Calculated properties

Crystal, Symmetry, System, Functional, Remark, Result
(0 1 0) PdFeSb4 surface, No. 14, 9.5 Å thick film, HISS, doubtful: it includes the strain energy of another functional's geometry, surface energy per unit area 0.65 J/m^2
(0001) Cu3Zr surface, No. 194, 10.4 Å thick film, HISS, doubtful: it includes the strain energy of another functional's geometry, surface energy per unit area 1.78 J/m^2
Ga3In3P5As, No. 6, "neutral arsenic antisite on the gallium site (site 2 of 3), periodic cell with 24 atoms", v2-sregTM, -, M_tot per cell 0.007 μB; largest atomic spin magnetic moment 0.001 μB
AlGa2As3, No. 5, -, LDA, -, electron effective mass 0.06 m₀
ZrTeHI, -, 2D slab, r²SCAN, doubtful, CBM depth below vacuum 2.76 eV
BaY2O4 (barium yttrium oxide), No. 227, "neutral native yttrium interstitial, periodic cell with 28 atoms", r²SCAN, -, largest atomic spin magnetic moment 0.085 μB
(1 0 1) Zn2Cu4Y surface, No. 139, 3.9 Å thick film, r²SCAN, -, work function 4.48 eV
SrCaU2O8, P2/m, -, LDA, doubtful, directional harmonic mean hole mass ⟨1/m_h*⟩⁻¹ 2.097 m₀